{"formula": "bare TiN(100)", "case": "reaction [C4H9S]* + CCTBA → [C4H9S]Co2(CO)5(C6H10)* + CO (CCTBA = dicobalt hexacarbonyl tert-butylacetylene) at a full inhibitor layer of butanethiol (bound by BuSH → C4H9S* + ½ H2; 5.6 per nm²), less one molecule per cell,, 1.78 nm² cell, gas at 10 Pa", "xc": "transition-state theory on rev-vdW-DF2//r²SCAN+rVV10", "remark": "not checked against measurements; a structure isn't fully relaxed; from a constrained structure, not a true saddle; the reference layer relaxed to a lower form; with estimated vibrations", "log10 of the reaction probability at 250 °C": -47.9}